{"formula": "initially adsorbate-free Al(111) slab with Cl added at an areal density of 7.3 nm⁻²", "case": "recoil ejection of AlCl2 from the surface, COM kick to AlCl2 along the outward normal, E_recoil = 6.847 eV, 2 Al-Cl bonds to slab, group's Al at depth 2.07 Å from topmost atom, A_cell = 0.83 nm², T = 0 K, one run", "xc": "r2SCAN molecular dynamics", "remark": "the fragment may still share charge with the slab where its flight was stopped", "polar angle of the AlCl4 flight direction upon escape from the surface [deg]": 2, "in-plane centre-of-mass kinetic energy of the AlCl4 group as it comes free [eV]": 0.00, "internal kinetic energy of AlCl4 at the moment of escape [eV]": 2.20, "total kinetic energy of the slab atoms at the moment the AlCl4 comes clear [eV]": 0.18, "displacement of the most displaced slab atom as the departing AlCl4 clears the surface [Å]": 0.50}
{"formula": "a-HfO2 with OH at 6.7 per nm², then bromine-substituted (Br for OH, 1.7 per nm²)", "case": "recoil ejection of HfBr from the surface, COM kick to HfBr along the outward normal, E_recoil = 16.45 eV, 5 Hf-O bonds to slab, group's Hf at depth 2.58 Å from topmost atom, A_cell = 1.19 nm², T = 0 K, one run", "xc": "r2SCAN molecular dynamics", "remark": "may be off, as the trajectory didn't conserve energy well; a learned potential made the glass", "polar angle of the HfBrO(OH)2 flight direction upon escape from the surface [deg]": 12, "in-plane centre-of-mass kinetic energy of the HfBrO(OH)2 group as it comes free [eV]": 0.06, "internal kinetic energy of HfBrO(OH)2 at the moment of escape [eV]": 0.62, "total kinetic energy of the slab atoms at the moment the HfBrO(OH)2 comes clear [eV]": 1.83, "displacement of the most displaced slab atom as the departing HfBrO(OH)2 clears the surface [Å]": 0.91}